{"compound": "BiI3-type arsenic(III) iodide", "system": "in the SbI3 lattice", "method": "PBE+D3(BJ)", "mean distance to the closest neighbouring atom [Å]": 2.784, "⟨dNN⟩ (As site, 6-fold coordination) [Å]": 2.913}
{"compound": "ZnCl2 (zinc dichloride)", "system": "nanosheet, biaxial in-plane strain ε = +1%", "method": "PBE", "mean distance to the closest neighbouring atom [Å]": 2.498, "z_max − z_min of the atomic positions [Å]": 2.715, "smallest first-neighbour distance of zinc [Å]": 2.498, "maximum distance from Zn to its first-shell neighbors [Å]": 2.498}
{"compound": "NbTa", "space_group": "Cmmm", "method": "PBE", "mean distance to the closest neighbouring atom [Å]": 2.868, "a-axis lattice constant [Å]": 3.315, "b-axis length [Å]": 4.693, "c-axis lattice parameter [Å]": 4.681, "⟨dNN⟩ (Nb site, 12-fold coordination) [Å]": 3.018}
{"compound": "InGa3O6", "space_group": "Cm, no. 8", "system": "uniaxially strained by +2.4% along [001], zero transverse strain", "method": "PBE", "mean distance to the closest neighbouring atom [Å]": 1.924, "smallest first-neighbour distance of oxygen [Å]": 1.859, "maximum distance from O to its first-shell neighbors [Å]": 2.239}